Computed values

## Pt in place of one Ti atom 4.5 Å below the Si-terminated C49-TiSi2(021) surface, axes a < c < b, Pt relaxes off the site
RPBE on rescaled rev-vdW-DF2 geometries results
remark: the same calculation in rev-vdW-DF2 missed its lab check on pure metals; the real surface would probably be partly covered by its own adatoms
substitution energy (Pt taken from solid Pt, Ti returned to solid Ti): 2.23 eV

## Ti-substituted hexagonal MoSi2(10-11) (one Mo site, 4.6 Å below the Si-terminated surface)
RPBE on rescaled rev-vdW-DF2 geometries results
remark: the same calculation in rev-vdW-DF2 missed its lab check on pure metals
substitution energy (Ti taken from solid Ti, Mo returned to solid Mo): -0.23 eV

## single substitutional Si impurity in the surface plane of Al(111)
BEEF-vdW on rescaled rev-vdW-DF2 geometries results
remark: the same calculation in rev-vdW-DF2 missed its lab check on pure metals
substitution energy (Si taken from solid Si, Al returned to solid Al): 0.41 eV
segregation energy (from the like site 4.7 Å deep, negative if this site is favored): -0.09 eV

## one Cl atom filling a single Al vacancy 2.2 Å beneath the Al/Rh-terminated (110) facet of RhAl
RPBE on rescaled rev-vdW-DF2 geometries results
remark: the same calculation in rev-vdW-DF2 missed its lab check on pure metals
substitution energy (Cl taken from gaseous HCl minus ½ H2, Al returned to solid Al): 5.95 eV
segregation energy (from the like site 4.3 Å deep, negative if this site is favored): -0.44 eV

## substitutional Ta impurity at a lattice site 0.7 Å beneath the (10-10) surface of Ru
r2SCAN+rVV10 on rescaled rev-vdW-DF2 geometries results
remark: the same calculation in rev-vdW-DF2 missed its lab check on pure metals
substitution energy (Ta taken from solid Ta, Ru returned to solid Ru): -1.29 eV
segregation energy (from the like site 4.6 Å deep, negative if this site is favored): -0.50 eV

## substitutional C impurity at a lattice site 2.2 Å beneath the (0001) surface of Ti
RPBE on rescaled rev-vdW-DF2 geometries results
remark: the same calculation in rev-vdW-DF2 missed its lab check on pure metals; magnetic, but relaxed without spin; a whole plane shifted sideways, so it may depend on the slab's size; metastable, as a structure with a displaced host atom lies over 1 eV lower
substitution energy (C taken from gaseous CH4 minus 2 H2, Ti returned to solid Ti): 2.39 eV

## Pt substituting for one Ir atom in the outermost plane of stepped Ir(211)
r2SCAN+rVV10 on rescaled rev-vdW-DF2 geometries results
remark: the same calculation in rev-vdW-DF2 missed its lab check on pure metals
substitution energy (Pt taken from solid Pt, Ir returned to solid Ir): -0.62 eV
segregation energy (from the like site 4.6 Å deep, negative if this site is favored): -0.88 eV

## one carbon atom incorporated on the silicon sublattice of NiSi at 4.9 Å below the Ni/Si-terminated (111) face, crystal axes b, a, c in order of increasing length
r2SCAN+rVV10 on rescaled rev-vdW-DF2 geometries results
remark: the same calculation in rev-vdW-DF2 missed its lab check on pure metals
substitution energy (C taken from gaseous CH4 minus 2 H2, Si returned to solid Si): 4.51 eV

## Sn_Al defect in the first atomic plane of the Al-terminated (001) facet of θ-CuAl2
BEEF-vdW on rescaled rev-vdW-DF2 geometries results
remark: the same calculation in rev-vdW-DF2 missed its lab check on pure metals
substitution energy (Sn taken from solid α-Sn, Al returned to solid Al): -0.24 eV
segregation energy (from the like site 4.7 Å deep, negative if this site is favored): -1.04 eV

## F in place of one Si atom in the top plane of the Co/Si-terminated CoSi2(110) surface, F relaxes off the site
RPBE on rescaled rev-vdW-DF2 geometries results
remark: the same calculation in rev-vdW-DF2 missed its lab check on pure metals
substitution energy (F taken from gaseous HF minus ½ H2, Si returned to solid Si): 0.20 eV
segregation energy (from the like site 3.8 Å deep, negative if this site is favored): -2.91 eV

## one arsenic atom incorporated on the nickel sublattice of NiAl at 0.2 Å below the Al/Ni-terminated (110) face, As displaced from the lattice site after relaxation
RPBE on rescaled rev-vdW-DF2 geometries results
remark: the same calculation in rev-vdW-DF2 missed its lab check on pure metals
substitution energy (As taken from gaseous AsH3 minus 3/2 H2, Ni returned to ferromagnetic solid Ni): -0.13 eV
segregation energy (from the like site 4.2 Å deep, negative if this site is favored): -2.38 eV

## substitutional Zn impurity at a lattice site 4.1 Å beneath the (111) surface of Cu
rev-vdW-DF2 results
remark: this method missed its lab check on pure metals
substitution energy (Zn taken from solid Zn, Cu returned to solid Cu): -0.21 eV